- Pd6Se7Cl [Pm], close pair: vdW-DF3-opt2 DOS near EF (about ±0.4 eV) 0.589 states/eV per atom